Computed values

CrPSe3 (space group P21/m) was studied in r2SCAN+rVV10, where its m*h,b equals 0.65 mₑ, its hole effective mass at 22 degrees from the direction perpendicular to the bc plane equals 3.1 mₑ and its hole effective mass at 22° from the c axis equals 10 mₑ. Within r2SCAN meta-GGA, Zn2VIO7 (space group Pc) is found to have a mh* at 15° from [101] of 2.3 mₑ, a mh* at 13° from [10−1] of 3.8 mₑ and a m*h,b of 6.2 mₑ. K3Ag3MgBr8 (space group R-3m) was studied in r2SCAN+rVV10, where its effective mass of holes in the a–b plane equals 2.0 mₑ and its hole effective mass along the c axis equals 6.0 mₑ. Within r2SCAN meta-GGA, LaTiTaO6 (space group C2) is found to have a hole effective mass at 12° from the c axis of 2.8 mₑ, a hole effective mass at 12 degrees from the direction perpendicular to the bc plane of 4.6 mₑ and a m*h,b of 5.1 mₑ.